Simulation summary

hybrid DFT (HSE06) gives tetragonal ZnAl₂SnN₄ in #82 a calculated band gap of 3.1 eV. DD-PBE0 predicts that cubic SF₆ in #229 (under an applied pressure of 8 GPa) has a calculated band gap of 14.2 eV. r2SCAN+D3(BJ)-ATM gives tetragonal Cu₂AgZn in #123 a calculated band gap of 0.0 eV. hybrid DFT (HSE06) gives Ga3AlB3N7 in R3m (at 4 GPa) a calculated band gap of 4.0 eV. HSE12 predicts that rhombohedral In₃Al₂AsSb₄ in #160 (under an applied pressure of 2 GPa) has a calculated band gap of 0.6 eV. DFT (r2SCAN) gives tetragonal RbFeIrAs₂ in #119 a calculated band gap of 0.0 eV. SOGGA gives CrMn2Ga in Fm-3m (-1.2% biaxial strain in the (001) plane) (remark: doubtful) a calculated band gap of 0.0 eV. LDA (VWN) predicts that trigonal YLiSe₂ in #164 has a calculated band gap of 1.3 eV. DFT (LDA) predicts that triclinic Ta₈MnMo in #2 (under an applied pressure of 10 GPa) has a calculated band gap of 0.0 eV. hybrid DFT (HSE06) gives monoclinic Ag₅Sn in #5 (biaxial ε∥ = -2%, (100) plane) a calculated band gap of 0.0 eV. hybrid DFT (HSE06) predicts that rhombohedral InGaZnO₄ in #160 (biaxial ε∥ = -2%, (112̄0) plane) has a calculated band gap of 3.0 eV. As measured, unstrained InGaZnO4 (R-3m) has a band gap of 3.5 eV (single crystal). DFT-PBEsol predicts that trigonal Ga₅AlN₄P₂ in #156 has a calculated band gap of 0.0 eV. HSE06+D3(BJ) predicts that monoclinic Al₂Se₂S in #8 has a calculated band gap of 1.9 eV. PBEsol+U predicts that monoclinic AgHgAlTe₃ in #8 (remark: doubtful: the gap is so narrow that the bands may be crossed or inverted) has a calculated band gap of 0.1 eV. r2SCANh gives trigonal Ga₂SeS in #156 (uniaxial strain ∥ [11̄00]: +0.5%) a calculated band gap of 2.2 eV. HSE12 gives orthorhombic Pt₂AuZn in #25 (fixed Pt₂CuZn cell) a calculated band gap of 0.0 eV.